DFT results

Cd4ZnS5 (space group I-4m2), -0.8% biaxial strain in the (001) plane by r2SCAN meta-GGA -> median optical excitation energy 6.309 eV, E_strained − E_unstrained 0.636 meV/atom, half-trace of the in-plane stress tensor (compression negative) -0.438 GPa
LiHg2GaTe4 (space group I-4) by DFT (PBEsol) -> K_0 35 GPa
ZrSnSe2Te2 (space group P2/m) by optB88-vdW (remark: doubtful: it includes the strain energy of another functional's geometry) -> formation enthalpy -0.7 eV per atom
BaScO6I (space group P312) by r2SCAN meta-GGA (remark: doubtful) -> m_h* (harmonic average over directions) 1.669 m0